DFT results

At the r²SCAN level, cubic TaRuOsAl intermetallic (F-43m) shows a R(450 nm) of 55 %, a R(550 nm) of 52 %, a R(633 nm) of 51 % and a R(650 nm) of 51 %.
At the r²SCAN level, orthorhombic Ag4Au3In intermetallic (Immm) shows a ħω_p (intraband, unscreened) of 7.15 eV, a lowest principal unscreened plasma frequency of 6.26 eV, a quasi-static Q_LSPR (−ε1/ε2) at 633 nm of 3.3, an αs (opaque sample) of 17 %, a T_vis of a 10 nm film of 44 % and a bandwidth of hyperbolic dispersion of 0.00 eV.
According to r²SCAN, orthorhombic titanium niobium boride Ti3NbB4 (Amm2) (remark: metallic, and in good metals electrons carry most of the heat) has a ratio of bulk modulus to shear modulus of 1.13, a longitudinal wave speed cL of 9.65 km s⁻¹, a transverse speed of sound of 6.16 km s⁻¹, an average sound velocity of 6.77 km s⁻¹, a Debye temp. of 912 K and a minimum lattice thermal conductivity of 2.5 W m-1 K-1.
According to r2SCAN+rVV10, ErMo(CN)8·4H2O (P4/nmm) (remark: 4f levels left out; 4f moments left out) has a bandgap pressure coefficient αP of -42.5 meV/GPa, a calculated ∂Eg/∂(ln V) of 1.58 eV, a calculated V(∂Eg^dir/∂V) of 1.27 eV, a volume dependence of the magnetic moment, ∂ln m/∂ln V of 0.18 and a bulk modulus of 37.1 GPa.
According to r²SCAN, orthorhombic MgRuIn2 intermetallic (Cmcm) has a 400–700 nm absorption cross section per volume of a sphere in water in the small-particle limit of 14 μm²/μm³ and a 700–1350 nm absorption cross section per volume of a sphere in water in the small-particle limit of 4.4 μm²/μm³.
According to r²SCAN, orthorhombic Co3Ni intermetallic (Pmmn) has a R(450 nm) of 68 %, a R(550 nm) of 71 %, a R(633 nm) of 68 % and a R(650 nm) of 67 %.
According to r²SCAN, tetragonal RhAu2Zn4 intermetallic (I4/mmm) has a shear modulus of 21.9 GPa, a Young's modulus of 61.8 GPa, a lateral contraction ratio ν of 0.41, a volumetric mass density of 11.2 g/cm^3, a bulk modulus of 120 GPa and an AU of 5.8.
At the r²SCAN level, tetragonal lanthanum rhodium iridium phosphide LaRhIrP2 (P4/nmm) shows a shear modulus of 76.7 GPa, a Young's modulus of 201 GPa, a lateral contraction ratio ν of 0.31, a volumetric mass density of 9.65 g/cm^3, a bulk modulus of 174 GPa and an AU of 0.08.
At the r²SCAN level, Ca2PdSi3 (Fmmm) shows a 4d orbital population per Pd atom (occupied states) of 9.4, an occupied Pd 4d band center relative to the Fermi level of -3.38 eV, a 3p orbital population per Si atom (occupied states) of 3.3 and an occupied Si 3p band center relative to the Fermi level of -2.84 eV.
According to r²SCAN, the 99Ru Mössbauer effect in tetragonal ZrTa2Ru3 intermetallic (P4/mmm) has an average Mössbauer isomer shift (IS) referenced to ruthenium metal of 0.00 mm/s.
At the r2SCAN shifted to the HSE06 gap level, trigonal GdTbO2S (P3m1) (remark: 4f levels left out) shows a lowest photon energy with direct absorption coefficient α_dir ≥ 1 μm⁻¹ of 4.60 eV, a calculated optical absorption onset relative to Eg of 0.52 eV, a lowest photon energy with direct absorption coefficient α_dir ≥ 10 μm⁻¹ of 5.13 eV, a direct absorption coefficient at 589 nm of 0.00 per μm and a limiting efficiency of a 0.5-micrometre-thick solar cell based on the direct absorption spectrum of 0.0 %.
According to r²SCAN, cubic Ca3Mg intermetallic (Pm-3m) has a 400–700 nm absorption cross section per volume of a sphere in water in the small-particle limit of 66 μm²/μm³ and a 700–1350 nm absorption cross section per volume of a sphere in water in the small-particle limit of 5.4 μm²/μm³.
At the r2SCAN+rVV10 level, rhombohedral calcium lanthanum osmium iodide CaLa6OsI12 (R-3) shows a volumetric mass density of 5.17 g/cm^3.
At the r²SCAN level, trigonal RaSr2MgSi2O8 (P-3m1) shows an atomic volume of 13 Å3/atom.
At the r²SCAN level, orthorhombic iron cobalt aluminum boride Fe2CoAl2B2 (Cmmm) shows a density of electronic states at εF of 0.27 per eV per atom.
At the r2SCAN+U level, Bi2MgCrO6 (P-1) shows a formation energy from the elements of -1.9 eV/atom.
At the r2SCAN+rVV10 level, monoclinic NiCoP2S6 (C2) shows a bandgap pressure coefficient αP of -39.8 meV/GPa, a calculated ∂Eg/∂(ln V) of 1.18 eV, a calculated V(∂Eg^dir/∂V) of 1.16 eV, a volume dependence of the magnetic moment, ∂ln m/∂ln V of 0.09 and a bulk modulus of 29.7 GPa.
At the r²SCAN level, monoclinic thallium rhodium fluoride Tl2RhF8 (C2/m) shows an ε′(633 nm) of 2.8 and an ε″(633 nm) of 3.1.
According to r²SCAN, hexagonal zirconium zinc aluminum carbide Zr4ZnAlC2 (P-6m2) has an average QTAIM charge of Zr of 1.59 e, an average QTAIM charge of Zn of -1.03 e, an average QTAIM charge of Al of -0.96 e and an average QTAIM charge of C of -2.19 e.
According to r²SCAN, trigonal Ag3ZnGa6 intermetallic (P-3m1) has an ε′(633 nm) of -32 and an ε″(633 nm) of 25.
At the r²SCAN level, orthorhombic BaPdGa4 intermetallic (Pmma) shows an ε′(633 nm) of -1.7 and an ε″(633 nm) of 22.
According to r²SCAN, Ba14SrPt (Amm2) has a net magnetic moment μ of 0.0 μB per atom.
At the r²SCAN level, cubic MgTiAgAu intermetallic (F-43m) shows a Ti 3d projected DOS at the Fermi level (states/eV per Ti atom) of 1.60, an Ag 4d projected DOS at the Fermi level (states/eV per Ag atom) of 0.079 and an Au 5d projected DOS at the Fermi level (states/eV per Au atom) of 0.092.
At the r2SCAN+U+rVV10 level, monoclinic copper cadmium chloride Cu3CdCl8 (C2/m) shows a net magnetic moment μ of 0.0 μB per atom.
At the r2SCAN shifted to the HSE06 gap with spin–orbit coupling level, monoclinic cesium rubidium lead fluoride CsRb2Pb2F7 (C2/m) shows a long-wavelength refractive index of 1.63, an ε_inf of 2.66, a refractive index at 589 nm of 1.67, a birefringence in the long-wavelength limit of 0.006, a Δn at 589 nm of 0.006 and an Abbe value of 24.
At the r2SCAN+rVV10 level, AuSe6Br2 (P-1) shows a formation energy from the elements of -0.1 eV/atom.
At the r2SCAN+U+rVV10 level, trigonal thallium manganese plutonium chloride TlMnPuCl6 (P-31c) shows an abs(m_spin) on Mn (SOC) of 4.49 μB, an abs(m_spin) on Pu (SOC) of 4.54 μB and a total spin moment M_spin with spin–orbit coupling (SOC) of 0.14 μB per formula unit.
According to HSE, orthorhombic AuAsTe (Pca2_1) has a calculated lowest direct bandgap of 0.94 eV, a calculated E_gap with SO coupling of 0.71 eV and a calculated minimum vertical band gap in the presence of SOC of 0.92 eV.
At the r²SCAN level, Ag2Al13 (P-1) shows a bulk modulus K of 94 GPa.
At the r²SCAN level, monoclinic Y2Pt6Ga intermetallic (C2/m) shows an absorptive part of the interband relative permittivity at 0.5 eV of 47, an absorptive part of the interband relative permittivity at 0.75 eV of 29, an absorptive part of the interband relative permittivity at 1 eV of 30, an absorptive part of the interband relative permittivity at 1.25 eV of 29, an absorptive part of the interband relative permittivity at 1.5 eV of 32 and an absorptive part of the interband relative permittivity at 2 eV of 25.
According to r2SCAN shifted to the HSE06 gap, orthorhombic KIrTeO6 (Imma) has an index of refraction along a at a wavelength of 589 nm of 4.47, a n (E ∥ b, λ = 589 nm) of 2.28 and a refractive index along the c axis at 589 nm of 2.51.
At the r2SCAN+rVV10 level, monoclinic PdSbSe3 (P2_1/m) shows a N(EF) with SOC of 0.70 per eV per atom.